Calculations on the initial uptake of bis(ethylcyclopentadienyl)ruthenium after the inhibitor dichlorodimethylsilane (100 Pa; a full layer wherever it stays) on bare TiN(100) surface relative to an amorphous Si3N4 surface with NH2 and NH densities of 4.3 and 4.3 nm⁻² (precursor at 10 Pa) with transition-state theory on r²SCAN+rVV10 (no better than guessing on published processes) (remark: this method missed its lab check on sticking probabilities; first steps on ideal surfaces, not a film's selectivity; one patch of a glass that a learned potential made; the limits are for a further step that takes 1 s or no time; the slab has a lower form; this approach missed its lab check on selectivity; uptake on Si3N4 may be too high; uptake on TiN(100) may be too high) yield a lower limit of log10(uptake rate on TiN(100) / uptake rate on Si3N4) at 250 °C of 30.8, a lower limit of log10(uptake rate on TiN(100) / uptake rate on Si3N4) at 350 °C of 26.0, an upper limit of lg(R_TiN(100)/R_Si3N4) at T = 250 °C of 35.0 and an upper limit of lg(R_TiN(100)/R_Si3N4) at T = 350 °C of 29.5.